DFT results

Formula	System	Method	Remark	Quadrupole coupling C_Q of ⁷¹Ga [MHz]
amorphous InGaZnO4 of low density (5.53 g/cm³)	Ga atom (bonded to 4 O; 3.69 Å from the defect) at an O vacancy (charge 0; the missing O was bonded to 1 In, 1 Ga and 1 Zn; nearest metals Ga at 1.5 Å, Zn at 1.7 Å, In at 2.1 Å, Ga at 2.8 Å and Ga at 3.3 Å)	HSE06 on r²SCAN geometries	such values missed their lab check; a learned potential made the glass	-14.0